Computed values

Within PBE, InGaSc2N4 (space group P3m1, trigonal) is found to have a heat of formation of -0.9 eV/atom.

Within r²SCAN+D3(BJ), β-GaSe (space group P6_3/mmc, hexagonal) (starting from the P63/mmc structure) is found to have an energy relative to the P-6m2 phase of -0.01 meV atom⁻¹.